{"formula": "dried amorphous SiO2, with strained, exposed Si and 1.4 free OH per nm²", "case": "C atom (in C2H5; bonded to 3 H and C) of reacted GaEt3 (split into C4H10Ga (on O) and C2H5 (on Si)), coverage 0.69 per nm²", "xc": "r2SCAN ΔSCF on r2SCAN+rVV10 geometries", "remark": "its lab check passed, but had no case like this; one small patch, and a learned potential made the glass; the surface is metastable, as it has a lower form; other products may be lower", "core-level C 1s binding energy (from the vacuum level of the adsorbate-free surface, calibrated to one measured line) [eV]": 290.87}
{"formula": "amorphous HfO2 with 6.7 F per nm²", "case": "C atom (in C2H3O2; bonded to 2 O and C) of reacted acetic acid (split into C2H3O2 (on Hf) and H (on O)), coverage 0.84 per nm²", "xc": "PBEsol ΔSCF on r2SCAN+rVV10 geometries", "remark": "its lab check passed, but had no case like this; one small patch, and a learned potential made the glass; the surface is metastable, as it has a lower form; other products may be lower; less sure, as electrons probably drifted into a level that the hole pulls down", "core-level C 1s binding energy (from the vacuum level of the adsorbate-free surface, calibrated to one measured line) [eV]": 294.56}
{"formula": "clean (110) surface of molybdenum", "case": "C atom (bonded to 2 H, C and Ga) of intact adsorbed GaEt3, coverage 0.89 per nm²", "xc": "r2SCAN ΔSCF on r2SCAN+rVV10 geometries", "remark": "its lab check passed, but had no case like this; at best metastable, as a reacted form is lower", "core-level C 1s binding energy (from the Fermi level, calibrated to one measured line) [eV]": 283.73}
{"formula": "clean (0001) surface of ruthenium", "case": "C atom (bonded to 2 H and 2 C; one of 2 alike) of intact adsorbed Ru(EtCp)2, coverage 0.99 per nm²", "xc": "RPBE ΔSCF on r2SCAN+rVV10 geometries", "remark": "its lab check passed, but had no case like this; at best metastable, as a reacted form is lower", "core-level C 1s binding energy (from the Fermi level, calibrated to one measured line) [eV]": 285.07}